Computed values

HISS gives MgCa5Ge2O2 (Imm2) a theoretical energy gap of 0.3 eV.
HLE16 gives MgCd3O4 (P-43m) (-1.5% uniaxial strain along [110]) a theoretical energy gap of 2.2 eV.